Calculated properties

compound & symmetry & method & heat of formation [eV per atom] \\
\hline
Pd3GaBi2 & Cmc21 & r²SCAN & -0.38 \\
ordered K1.5Na0.5PaSe3 & C2/m & r2SCAN+rVV10 & -1.61 \\
PtSe2Br6 & P-1 & r2SCAN+rVV10 & -0.22 \\
CuNiSe4 & C2/m & r²SCAN & -0.17 \\
Ba3Al2Si4 & C2/m & r²SCAN & -0.45 \\
PbBi2MgO6 & R3 & r²SCAN & -1.51 \\
Sc2Pt9In & P4/mmm & r²SCAN & -0.90 \\
SrLaPt2Ga2 & P-3m1 & r²SCAN & -1.00 \\
Rb2ZnSnSe4 & I-42m & r2SCAN+rVV10 & -1.01 \\
LiPd4HgP & P4/mmm & r²SCAN & -0.48 \\
La2TiRh4Ge3 & P-4m2 & r²SCAN & -0.95 \\
La2ScCrS6 & P2_1/c & r²SCAN & -2.08 \\
Ni3AuGa2 & P4/mmm & r²SCAN & -0.25 \\
ScHfCu4 & P4/mmm & r²SCAN & -0.20 \\
Sc3CoSn2 & Pnma & r²SCAN & -0.57 \\
ordered Cs1.5Na0.5AuP & Pm & r2SCAN+rVV10 & -0.52 \\
Ag7Ga2Al2 & Imm2 & r²SCAN & 0.01 \\
YCoP & I41md & r²SCAN & -1.09 \\
Pt3ZnSi5 & C2/c & r²SCAN & -0.51 \\
C12H13ClN2OS & P-1 & r2SCAN+rVV10 & -0.13 \\
Sr3Al2Si4 & C2/m & r²SCAN & -0.44 \\
La2Y2S3 & C2/m & r2SCAN+rVV10 & -2.02 \\
Sc5CoGa4 & P4/mmm & r²SCAN & -0.60 \\
C11H14N2O3Pt & P-1 & r2SCAN+rVV10 & -0.18 \\
Ra2Ce2O5 & Pbam & r2SCAN+U & -3.25 \\
Sc4Zr3TaN8 & R-3m & r²SCAN & -2.00 \\
Ca2AgF6 & P-1 & r²SCAN & -3.24 \\
LaMg2Sb2 & Cmcm & r2SCAN+rVV10 & -0.74 \\
Zr6NbBi2 & P-62m & r²SCAN & -0.26 \\
ordered Cs0.5Rb0.5SnBi & P3m1 & r2SCAN+rVV10 & -0.37 \\
Cs2HgCoCl6 & Fm-3m & r2SCAN+U+rVV10 & -1.51 \\
Rb2MnSnSe4 & Fddd & r2SCAN+rVV10 & -1.02 \\